- HfZr2TiN4 in Pmm2, neutral missing N atom (site 2 of 4), relative to the pure elements, supercell of 32 atoms: MACE-MPA-0 (machine-learned potential) defect formation energy 3.11 eV